Computed values

crystal  symmetry  system  theory  distance H···O (to the nearest acceptor that the O-H faces) [Å]  distance O···O (to the nearest acceptor that the O-H faces) [Å]  angle O-H···O (to the nearest acceptor that the O-H faces) [degrees]
A-type La2O3  -  hydrogen interstitial defect complexed with lanthanum-site strontium (H_i–Sr_La), charge 0, C1 symmetry, atom: the defect's H, with 1 O, 1 Sr and 2 La as neighbours  DFT-r2SCAN  2.03  2.98  163
HfO2  Pca21  La on Hf's site next to interstitial H, charge 0, C1 symmetry, atom: the defect's H, with 1 O, 2 Hf and 1 La as neighbours  DFT-r2SCAN  1.91  2.62  127